Calculated properties

Crystal; Space group; Case; Method; Remark; Result
amorphous gallium zinc oxide (Ga:Zn = 2:1 in atomic ratio) with interstitial oxygen; -; at a site where it rests at charge 0 as a peroxide ion, with O bonded to Ga at 1.89 Å, Ga at 2.00 Å, Zn at 2.45 Å, and O bonded to Zn at 1.97 Å, Ga at 2.07 Å; HSE06 (relaxed in HSE06); "a learned potential made the glass; not checked against measurements, and a related check on crystals missed; one site in one model"; "transition level below conduction band (0/-1) 0.97 eV; transition level below conduction band (-1/-2) 1.92 eV; transition level above valence band (0/-2) 1.86 eV; transition level above valence band (0/-1) 2.33 eV; transition level above valence band (-1/-2) 1.39 eV"
a-InZnO (In:Zn = 2:1); -; "O atom (bonded to 3 In and 1 Zn; to 2 In and 2 Zn without the defect; 3.01 Å from the defect) at interstitial H (charge -1; as a hydroxyl; nearest metals Zn at 2.3 Å, Zn at 2.5 Å, In at 2.7 Å, In at 2.9 Å and In at 2.9 Å)"; r2SCAN meta-GGA; "not checked against measurements; a learned potential made the glass; it may ionize in a larger cell; metals trap two of the electrons, and in HSE06 such forms are almost never as stable as charge +1; includes a lasting rearrangement of the glass; without the cell's charged background, about 0.2 eV higher per unit of positive charge; with the core hole its sign may differ"; "initial-state O 1s binding-energy shift (relative to its element's mean in the defect-free film) -0.05 eV; initial-state O 1s binding-energy shift (relative to the same atom without the defect) -0.30 eV"
amorphous InGaZnO₄ with a low mass density of 4.75 g cm⁻³; -; "Zn atom (with a share of the trapped electrons; neighbours O at 1.87 and 1.93 Å; nearest metal In at 2.57 Å; 2.35 Å from the defect) at an O vacancy (charge 0; the missing O was bonded to 1 In, 1 Ga and 2 Zn; nearest metals Zn at 2.1 Å, Ga at 2.2 Å, In at 2.3 Å, Zn at 2.4 Å and Zn at 3.0 Å)"; HSE06 on r²SCAN geometries; "such values missed their lab check; a learned potential made the glass"; "quadrupole coupling C_Q of ⁶⁷Zn 47.9 MHz; field-gradient asymmetry η 0.48"
isolated N⁰–W⁰ atom pair; -; energies in the center-of-mass system, collision at zero impact parameter, lowest state found; scalar-relativistic ωB97M-V; "not checked against measurements; lacks spin-orbit coupling, which matters here"; "distance of closest approach (at 1 eV) 1.299 Å; distance of closest approach (at 3 eV) 1.265 Å; distance of closest approach (at 10 eV) 1.180 Å; distance of closest approach (at 30 eV) 1.043 Å; distance of closest approach (at 100 eV) 0.850 Å"
a-GaZnO (Ga:Zn = 1:2); -; "O atom (bonded to 1 Ga and 2 Zn; 3.54 Å from the defect) at an O vacancy (charge 0; the missing O was bonded to 2 Ga and 1 Zn; nearest metals Ga at 1.5 Å, Ga at 1.6 Å, Zn at 2.0 Å, Zn at 2.7 Å and Zn at 3.6 Å)"; HSE06 on r²SCAN geometries; "such values missed their lab check; a learned potential made the glass"; quadrupole coupling C_Q of ¹⁷O 5.32 MHz
the aqueous cleavage of the Ge-O bond of Ge(OH)F2-OGe(OH)3 (a cluster model of GeO2) by OH⁻; -; 3 further explicit waters, etchant at 1 mol/L, an alternative to the lowest path found, associative path; ωB97M-V/C-PCM//B3LYP-D4; this method missed its lab check; Gibbs energy barrier at 25 °C (largest rise from the reactants or any minimum reached first) 59.5 kJ/mol
single Cu adatom at a B-type step on Cu(111) with 50% Ge in the edge row, at every other site; -; -; transition-state theory on RPBE with r²SCAN+rVV10's prefactor; "the same calculation in r2SCAN+rVV10 missed its lab check on barriers; the added element's arrangement is assumed; the prefactor is assumed, and may be tenfold off"; rate per path of descending the step by exchange (25 °C) 7.3e+10 s⁻¹
wurtzite ZnO; P63mc; Li on Zn's site next to a vacancy of O, charge -1, atom: Zn with 3 O at 2.02 Å and 2 Zn at 2.67 to 2.68 Å, 1.7 Å from the defect; r²SCAN ΔSCF; such values missed their lab check, which had only other elements; "core-level Zn 2p binding-energy shift (relative to the perfect crystal) -0.12 eV; initial-state part of the Zn 2p shift (relative to the perfect crystal) 0.51 eV; final-state (screening) part of the Zn 2p shift (relative to the perfect crystal) -0.63 eV"
alpha-quartz SiO2; P3221; C on Si's site next to P on Si's site, charge 0, spin 1/2, about C1 symmetry, nucleus: P with 4 O at 1.45 to 1.58 Å, part of the defect, 4.01 Å from the atom with the most spin; HSE06 hybrid DFT; "this charge is never the stable one; the isotropic part lacks core polarization"; "isotropic ³¹P hyperfine coupling a 1.17 MHz; axial ³¹P hyperfine coupling b (A∥ = a + 2b) 0.40 MHz"
elemental rhodium; #225; S at a vacancy trap site, S in 8-fold Rh coordination; r²SCAN+rVV10 on rescaled r²SCAN geometries; not checked against measurements; "binding energy of interstitial S to the vacancy (positive if they attract, without zero-point energy) 2.99 eV; binding energy of interstitial S to the vacancy (positive if they attract, with zero-point energy from r2SCAN) 3.04 eV"
aqueous [Ru(OH)(H2O)5]²⁺; -; octahedral, doublet; ωB97M-V/SMD//B3LYP-D4 with 12 explicit outer waters; -; mean total intrinsic atomic orbital charge on the outer waters 0.67 e
hydroxylated monoclinic HfO₂ (1̄11) facet with 2.3 terminal OH and 2.3 μ-OH groups per nm²; -; O atom (bonded to O and 2 Hf of the surface) of adsorbed atomic O, θ = 0.76 nm⁻²; PBEsol ΔSCF on r²SCAN+rVV10 geometries; "not checked against measurements; less sure, as electrons probably drifted into a level that the hole pulls down"; core-level O 1s binding-energy shift (relative to O bonded to 2 H in gaseous H2O) -2.41 eV
TiN; Fm-3m; S trapped at a vacancy of N, S next to 6 Ti, including the vacancy's formation, S taken from H2S with release of H2, removed N referred to the pure element; PBEsol on rescaled r²SCAN geometries; not checked against measurements; "solution energy (without zero-point energy) 3.46 eV; solution energy (with zero-point energy from r2SCAN) 3.41 eV"
the reaction IrCl2* → IrCl* + Cl* on Ir(111); -; -; RPBE//rev-vdW-DF2; "this method puts whole depositions too far uphill; a bond is so stretched that an adsorbate may be little more than its pieces"; reaction energy (each species adsorbed separately) -0.17 eV
clean (110) surface of RuAl; -; "Cl atom (bonded to Al and 2 Ru of the surface; one of 2 alike) of reacted NbCl5 (split into Cl3Nb (on Al and Ru) and 2 × Cl (on Al and Ru)), θ = 1.00 nm⁻²"; r²SCAN+rVV10; other products may be lower; "bond length Cl-Al (to the surface) 2.40 Å; shortest bond length Cl-Ru (to the surface) 2.47 Å; longest bond length Cl-Ru (to the surface) 2.49 Å; height above the adsorbate-free surface's top heavy atom 1.9 Å"
non-crystalline In–Ga–Zn oxide with [In]:[Ga]:[Zn] = 1:3:6; -; "In atom (neighbours O at 2.07, 2.07, 2.12, 2.13 and 2.20 Å; nearest metal Zn at 3.18 Å; 5.12 Å from the defect) at an O vacancy (charge +1; the missing O was bonded to 2 Ga and 1 Zn; nearest metals Ga at 1.1 Å, Ga at 2.1 Å, Zn at 2.4 Å, Zn at 3.1 Å and Zn at 3.6 Å)"; r2SCAN meta-GGA; "a learned potential made the glass; this form is never the stable one in HSE06"; "net s spin on the atom (in its PAW sphere) 0.001 electrons; net p spin on the atom (in its PAW sphere) 0.001 electrons; net d spin on the atom (in its PAW sphere) 0.001 electrons"
gas-phase dissociation ZrCl3(NMe2)⁻ → ZrCl3 + NMe2⁻; -; -; ωB97M-V//ωB97X-D3(BJ); not checked against measurements; dissociation energy at 0 K 4.44 eV
Si2N2O; Cmc21; Ge on Si's site, charge -1, spin 1/2, about C1 symmetry, nucleus: Si with 1 O at 1.64 Å and 3 N at 1.67 to 1.73 Å, 3.01 Å from the atom with the most spin; HSE06 hybrid DFT; "this charge is never the stable one; the isotropic part lacks core polarization"; "isotropic ²⁹Si hyperfine coupling a 7.11 MHz; axial ²⁹Si hyperfine coupling b (A∥ = a + 2b) -1.14 MHz"
amorphous Si3N4 with 4.3 NH2 and 4.3 NH per nm²; -; reaction N-H* + SiH3Cl → N-SiH2Cl* + H2, 1.16 nm² cell, gas at 10 Pa; transition-state theory on rev-vdW-DF2//r²SCAN+rVV10; "this method missed its lab check on sticking probabilities; its edge-sharing tetrahedra may be unusually reactive; one patch of a glass that a learned potential made; other bonds change too; the slab has a lower form; with estimated vibrations"; log10 of the rate constant of the reaction from the adsorbed state in s⁻¹ (250 °C) -0.7
OSG network (SiCOH) of composition Si₃₀C₁₀O₅₅H₃₀ with a third as many CH3 groups as silicon atoms; -; reaction Si-CH3 + H2O → Si-OH + CH4 of one molecule with one Si-CH3 bond, unreacted molecule beside one 1.83 Å bond chosen for a low-energy saddle point, where the attacked Si has 3 O and 1 C neighbours and the leaving C has 3 H and 1 Si, its other bonds lying at 110°, 111° and 112° to this one; r²SCAN+rVV10; the glass is a bond-switching model; "distance from the attacked Si to the leaving C 1.85 Å; distance from the attacked Si to the molecule's O 2.45 Å; distance from the molecule's O to the transferred H 0.97 Å; distance from the leaving C to the transferred H 2.73 Å"
gaseous MoO2ClBr⁺; -; doublet, cation of: bromochlorodioxomolybdenum; ωB97X-D3(BJ); -; "Hirshfeld charge on the Mo atom 0.97 e; least positive Hirshfeld charge on one O atom -0.21 e; most positive Hirshfeld charge on one O atom -0.20 e; Hirshfeld charge on the Cl atom -0.02 e; Hirshfeld charge on the Br atom 0.47 e; Hirshfeld spin population on the Mo atom -0.02"
otherwise H-covered 4H-SiC(0001); -; reaction NH3(g) → NH2* + H* (dissociative adsorption) at two neighbouring top atoms (bare Si and bare Si), A = 0.98 nm² per surface cell; ωB97M-V//r²SCAN+rVV10; "not checked against measurements; its electronic state is in doubt"; "adsorption energy before reaction (negative if bound) -2.17 eV; reaction energy (from the separated reactants to the product) -4.17 eV"
rearranged form of bare C54-TiSi2(001), after adsorbing 15.3 Cl per nm²; -; removal of one surface atom as TiCl3(g), 1.57 nm² cell; RPBE//r²SCAN+rVV10; "not checked against measurements; a rebuilt layer, which a real surface needn't reach; an upper bound"; removal energy (at the easiest site found, with any ligands taken from the surface) 1.22 eV
Al/Ir-terminated IrAl(110) with adsorbed AlF; -; -; r²SCAN+rVV10//rev-vdW-DF2; the same calculation in rev-vdW-DF2 missed its lab check; "adsorption energy (negative if bound) -3.78 eV; formation energy (against Al(s), HF(g) and H2(g)) -3.33 eV"
gadolinium- and germanium-doped Pca2_1 ZrO₂ with the two dopants on 6.25% and 3.12% of the cation sites respectively and 1.56% of the O sites vacant for charge compensation; -; 0 GPa, one Zr₂₉Gd₂GeO₆₃ quasirandom supercell, spatially uniform +P to −P switching, tetragonal pathway; r2SCAN meta-GGA; "not checked against measurements; probably an upper bound"; switching barrier 29.5 meV per formula unit
P42/nmc-phase Hf₀.₅Zr₀.₅O₂ whose cation sites are 3.12% Cd and whose O sites are 1.56% vacant, the vacancies compensating the dopant; -; fully relaxed Zr₁₆Hf₁₅CdO₆₃ supercell, one special quasi-random structure; HSE06 hybrid DFT; not checked against measurements; mean optical permittivity 4.57
a shorted capacitor of polar (Pca21) Hf0.5Zr0.5O2 (001) between W(110) electrodes; -; 8 cation planes thick, ordered alloy, bcc W strained to fit the film, abrupt single-domain model, polarization counted from cubic fluorite, with 1/2 O added and 1/2 H added for each outermost cation at its top interface, polarized toward the top interface, at the interface that the polarization points toward; r²SCAN+rVV10; not checked against measurements; "areal density of contacts from the film's H to the electrode's W 7.6 per nm²; shortest length of contacts from the film's H to the electrode's W 1.78 Å; mean length of contacts from the film's H to the electrode's W 1.97 Å; areal density of contacts from the film's O to the electrode's W 16.4 per nm²; shortest length of contacts from the film's O to the electrode's W 1.97 Å; mean length of contacts from the film's O to the electrode's W 2.15 Å"
bond-breaking step that turns adsorbed CH₃Cl into adsorbed CH₃ plus chlorine adatom on Ni/Si-terminated NiSi(111); -; -; harmonic transition-state theory on optB88-vdW//rev-vdW-DF2; the same calculation in rev-vdW-DF2 missed its lab check on barriers; "log10 of the forward rate constant in s⁻¹ (200 °C) 9.2; log10 of the forward rate constant in s⁻¹ (300 °C) 9.9; log10 of the forward rate constant in s⁻¹ (400 °C) 10.4; log10 of the backward rate constant in s⁻¹ (300 °C, per site at unit coverages) -11.5; log10 of the reaction probability per collision from the gas (300 °C) -1.4"
neutral hydrolysis of the SiH(OH)-Si backbond in water on an edge of the H-capped Si10 cage model of Si(100); -; direct mechanism in pure water, no adduct, 3 extra explicit H2O; ωB97M-V/SMD//B3LYP-D4; this method missed its lab check; "electronic energy of the reactant complex relative to the separated reactants -37.5 kJ/mol; electronic energy of the first transition state relative to the separated reactants (Si-O forms, Si-Si breaks and 2 H transfers) 32.2 kJ/mol; electronic energy of the intermediate relative to the separated reactants (with the bond broken and a new group on the center) 20.5 kJ/mol; electronic energy of the second transition state relative to the separated reactants (2 H transfers) 42.5 kJ/mol; electronic energy of the product complex relative to the separated reactants -107.8 kJ/mol"
antipolar orthorhombic (Pbca) Hf0.5Zr0.5O2 with La on 6.25% of the cation sites and compensating vacancies on 1.56% of the O sites; -; clamped to the polar phase's (001) plane at +2% biaxial strain, in its own lowest orientation, one quasi-random Hf15Zr15La2O63 cell; r²SCAN+rVV10; -; "mean Bader charge of La 2.14 e; mean Bader charge of Hf 2.73 e; mean Bader charge of Zr 2.68 e; mean Bader charge of O -1.36 e"
one Li atom on free-standing monolayer 1T-HfS2 with one S vacancy in the upper face; -; -; r²SCAN+rVV10; this method missed its lab check; "energy relative to the free atom (at the transition state for passing through) -0.33 eV; energy relative to bulk Li (at the transition state for passing through) 1.29 eV; energy relative to an adatom on the pristine sheet (at the transition state for passing through) 2.50 eV"
cation–anion codoped Pca2₁ ZrO₂ (Ga on 6.25% of cation sites, F on 3.12% of anion sites); -; no applied stress, one quasirandom Zr₃₀Ga₂O₆₂F₂ supercell, single-domain homogeneous reversal, Pbcm-mediated, O crossing from one side of the cation planes to the other; DFT-LDA; "the same calculation in r2SCAN+rVV10 missed its lab check; real films switch at far lower fields"; "intrinsic coercive field from the path's steepest slope (forward) 12.6 MV/cm; intrinsic coercive field from the path's steepest slope (backward) 12.5 MV/cm"